Calculated properties

crystal  symmetry  functional  conduction-band effective mass [m_e]
calcium metagermanate wollastonite  P$\bar{1}$  PBEsol  0.44